Computed values

Within B3LYP-D4/C-PCM with no outer waters, Mn(CH₂N₅)(H₂O)₅⁺ (aq) (octahedral, sextet, ligand bound by 1 ring N; ligand, in any protonation state: 5-aminotetrazolate) is found to have a bond length from Mn to the ligand's ring N of 2.192 Å, a shortest bond length from Mn to water of 2.195 Å and a longest bond length from Mn to water of 2.257 Å.